Calculated properties

r2SCAN+SOC run on Rh-In compound Rh3In4 in R-3m, (10-11) face, t_film = 11.5 Å finished: vacuum work function = 4.2 eV
PBEsol+DMFT run on Mn-Fe-Co compound MnFe4Co3 in R-3m finished: largest paramagnetic-state d-shell local moment at long times = 3.286 μ_B, largest instantaneous d-shell magnetic moment = 3.512 μ_B
DFT (PBEsol) run on ScZnGaO4 in R3m, P substituting for O (next to 3 Sc and 1 Zn), 1 in 16 finished: net spin magnetisation per cell = 1 μ_B, largest on-site spin moment = 0.282 μ_B
optB88-vdW run on copper cobalt chromium oxide (Cu2CoCrO4) in C2/m, F_{O} (next to 3 Co and 1 Cu), 1/16 substitution finished: net spin magnetisation per cell = 1 μ_B, largest on-site spin moment = 2.620 μ_B
vdW-DF-C09 run on RbBS2, (11-20)-oriented film, approximately 8 Å thick, with Cs on the outermost Rb sites finished: ionization potential = 3.7 eV
r2SCAN meta-GGA run on ordered W2.5Mo0.5Al in P-4m2 finished: a = 4.978 Å, c-axis length = 4.946 Å, D_calc = 14.49 g cm⁻³, average distance from each atom to its closest neighbor = 2.554 Å, average nearest-neighbor distance around Al (CN = 12) = 2.777 Å
r2SCAN+D3(BJ) run on TaPt2SSe5 in P3m1, V_{Pt}^{×} (next to 3 S and 3 Se), supercell size: 36 atoms, reference: pure elements finished: formation energy = 4.1 eV
r2SCAN meta-GGA run on Ba-Sr-Pd compound BaSr3Pd in Cmc2_1 (remark: doubtful: it includes the strain energy of another functional's geometry) finished: ΔH_f = -0.3 eV per atom
r2SCAN meta-GGA run on cubic CaSiO3 perovskite in Pm-3m, Nb substituting for Ca, 1 in 8 finished: net spin magnetisation per cell = 3 μ_B, largest on-site spin moment = 2.198 μ_B
DFT-LDA run on MgCrGaS4 in Imma finished: largest on-site spin moment = 2.668 μ_B
HSE06 hybrid DFT run on Ga2B3P5 in Imm2, Si_{P} (next to 1 B), 1/15 substitution (remark: doubtful) finished: net spin magnetisation per cell = 0.000 μ_B, largest on-site spin moment = 0.000 μ_B
r2SCAN meta-GGA run on W-Ru-Ir compound W2Ru5Ir in I4/mmm finished: a = 5.430 Å, c-axis length = 7.670 Å